Computed values

According to DFT (PBE), indium aluminum antimonide (In6AlSb7) (No. 146) (-3.6% biaxial strain in the (0001) plane) has a strain normal to the (0001) plane of 2.147 %. At the DFT (PBE) level, Ge3Si (R-3m) (+0.5% biaxial strain in the (0001) plane) shows a strain normal to the (0001) plane of -0.174 %. At the DFT (PBEsol) level, 14H-SiC (P3m1) (+0.8% biaxial strain in the (0001) plane) shows a strain normal to the (0001) plane of -0.176 %. At the r2SCAN meta-GGA level, Hf4ZrNbN6 (P3m1) (-3% biaxial strain in the (0001) plane) shows a strain normal to the (0001) plane of 2.645 %. According to DFT (PBE), ordered NiGe0.25Si0.75 (No. 146) (-3% biaxial strain in the (0001) plane) has a strain normal to the (0001) plane of 3.824 %. According to DFT (PBEsol), nickel oxide (NiO) (No. 166) (+2% biaxial strain in the (0001) plane) has a strain normal to the (0001) plane of -2.570 %. At the PBE+D3(BJ) level, MoS2Se2W (No. 156) (+2% biaxial strain in the (0001) plane) shows a strain normal to the (0001) plane of -0.696 %. At the DFT (PBEsol) level, lutetium ruthenium boride (LuRuB) (No. 189) (+1% biaxial strain in the (0001) plane) shows a strain normal to the (0001) plane of -0.993 %.